{"compound": "Bi3PTe2", "space_group": "C2/c", "method": "r²SCAN+rVV10", "net magnetic moment μ [μ_B/atom]": 0.00}
{"compound": "double perovskite LiSr₂ReO₆", "space_group": "I4/m", "method": "r²SCAN+rVV10", "net magnetic moment μ [μ_B/atom]": 0.00}
{"compound": "triclinic Cs(H₂SeO₃)(HSeO₃)", "space_group": "P1", "method": "r²SCAN+rVV10", "net magnetic moment μ [μ_B/atom]": 0.00}
{"compound": "Li2HgSiTe4", "space_group": "I-42m", "method": "r²SCAN+rVV10", "net magnetic moment μ [μ_B/atom]": 0.00}
{"compound": "trigonal indium aluminum sulfide InAlS₂", "space_group": "P3m1", "method": "vdW-DF-cx", "net magnetic moment μ [μ_B/atom]": 0.00}
{"compound": "orthorhombic barium niobium nitride Ba₅NbN₅", "space_group": "Pbcm", "method": "r²SCAN", "net magnetic moment μ [μ_B/atom]": 0.00}
{"compound": "triclinic tantalum selenide Ta₂Se₉", "space_group": "P1̄", "method": "r²SCAN+rVV10", "net magnetic moment μ [μ_B/atom]": 0.00}
{"compound": "monoclinic iridium silicide Ir₃Si₅", "space_group": "P2₁/c", "method": "r²SCAN", "net magnetic moment μ [μ_B/atom]": 0.00}